{"compound": "In2GeS", "space_group": "I-42d, no. 122", "method": "derived from AMSET without the carriers' screening of phonons (r2SCAN's bands fitted to HSE06's, with spin-orbit coupling), and from the phonons' Boltzmann equation (r2SCAN+rVV10)", "ZT_max (p-type, T = 300 K, calculated κ_ph)": 0.095}
{"compound": "ordered Mg0.5Hg0.5Se", "space_group": "I-42d, no. 122", "system": "temperature: 300", "method": "derived from AMSET without the carriers' screening of phonons (r2SCAN's bands fitted to HSE06's, with spin-orbit coupling), and from the phonons' Boltzmann equation (r2SCAN+rVV10)", "ZT_max (p-type, T = 300 K, calculated κ_ph)": 0.1601}
{"compound": "CdAlSbS", "space_group": "R3m, no. 160", "method": "derived from AMSET without the carriers' screening of phonons (r2SCAN's bands fitted to HSE06's, with spin-orbit coupling), and from the phonons' Boltzmann equation (r2SCAN+rVV10)", "ZT_max (p-type, T = 300 K, calculated κ_ph)": 0.0157}
{"compound": "Cu2ZnSiSe2S2", "space_group": "P1, no. 1", "system": "temperature: 300, bands: hse06, carriers: holes, doping: 19", "method": "derived from AMSET without the carriers' screening of phonons (r2SCAN's bands fitted to HSE06's, with spin-orbit coupling), and from the phonons' Boltzmann equation (r2SCAN)", "ZT_max (p-type, T = 300 K, calculated κ_ph)": 0.0482}
{"compound": "MgSc2Te4", "space_group": "Fd-3m", "method": "derived from AMSET without the carriers' screening of phonons (r2SCAN's bands fitted to HSE06's, with spin-orbit coupling), and from the phonons' Boltzmann equation (r2SCAN+rVV10)", "ZT_max (p-type, T = 300 K, calculated κ_ph)": 0.0484}
{"compound": "chalcopyrite CdGeP2", "space_group": "I-42d, no. 122", "method": "derived from AMSET without the carriers' screening of phonons (r2SCAN's bands fitted to HSE06's, with spin-orbit coupling), and from the phonons' Boltzmann equation (r2SCAN+rVV10)", "ZT_max (p-type, T = 300 K, calculated κ_ph)": 0.0262}
{"compound": "chalcopyrite CuGaTe2", "method": "derived from AMSET without the carriers' screening of phonons (r2SCAN's bands fitted to HSE06's, with spin-orbit coupling), and from the phonons' Boltzmann equation (r2SCAN+rVV10)", "ZT_max (p-type, T = 300 K, calculated κ_ph)": 0.0359}
{"compound": "MgIn2GeN4", "space_group": "I-42m, no. 121", "method": "derived from AMSET without the carriers' screening of phonons (r2SCAN's bands fitted to HSE06's, with spin-orbit coupling), and from the phonons' Boltzmann equation (r2SCAN+rVV10)", "ZT_max (p-type, T = 300 K, calculated κ_ph)": 0.0040}